Computed values

r2SCAN meta-GGA gives Mn2Pd2GaGe [P-3m1] a theoretical band-gap energy of 0.0 eV.

HSE06 hybrid DFT predicts that ordered Mg0.4Cd0.6S [C2/m, #12] has a theoretical band-gap energy of 1.7 eV.

r2SCAN meta-GGA predicts that Al2RhFe [P-3m1, #164] has a theoretical band-gap energy of 0.0 eV.

HSE06 hybrid DFT predicts that W2Cu2O7 [C2/m, #12] has a theoretical band-gap energy of 1.8 eV.

HSE06 hybrid DFT gives CdTe [Pm-3n, #223] a theoretical band-gap energy of 1.5 eV. Experiment gives CdTe (zincblende, F-43m) a band gap of 1.49 eV (298 K, direct).

r2SCAN meta-GGA predicts that Al3V11Ti2 [Pm-3m, #221] has a theoretical band-gap energy of 0.2 eV.

r2SCAN+rVV10 predicts that Sc2S5 [P-1, #2] has a theoretical band-gap energy of 1.2 eV.

r2SCAN meta-GGA predicts that TaGa2O5 [P-1, #2] has a theoretical band-gap energy of 3.6 eV.